Calculated properties

Task: estimate the the RPA on the bulk modulus (on r2SCAN's orbitals) result for Al₂C₃Zr₅ (R3̄m, no. 166).
Answer: bulk modulus K calculated within the RPA 146 GPa

Task: estimate the the RPA on the bulk modulus (on r2SCAN's orbitals) result for YZrSiO4(PO4) (I-4m2).
Answer: bulk modulus K calculated within the RPA 198 GPa

Task: estimate the the RPA on the bulk modulus (on r2SCAN's orbitals) result for C14 CeOs2 (P63/mmc).
Answer: bulk modulus K calculated within the RPA 223 GPa

Task: estimate the the RPA on the bulk modulus (on r2SCAN's orbitals) result for Au₂Pd (Immm, no. 71).
Answer: bulk modulus K calculated within the RPA 173 GPa